Q: What does r2SCAN+rVV10 give for the reaction GeCl2(g) → GeCl2* (addition to dangling bonds; the Ge atom bridges the two sites) at the two atoms of one dimer (bare Ge and bare Ge) on Si(001)-(2×1) with all other surface sites capped by H (2.36 nm² cell)?
A: The length of the new Ge-Ge bond in the product (shorter of two) is 2.43 Å and the length of the new Ge-Ge bond in the product (longer of two) is 2.43 Å.